crystal	case	functional	remark	smallest bond length d(Si–N) [Å]	max. Si-N bond distance [Å]	Si(surface)-C(adsorbate) bond distance [Å]
β-Si3N4(0001) termination carrying 6.0 NH2 + 6.0 NH per nm²	surface Si atom (bonded to 3 N, and to C of the adsorbate; 1.4 Å below the adsorbate-free surface's top heavy atom) beside reacted CO (turned into CH2NO (with NH2 from the slab, on Si)), surface coverage 0.67 nm⁻²	r2SCAN+rVV10	other products may be lower	1.70	1.73	1.94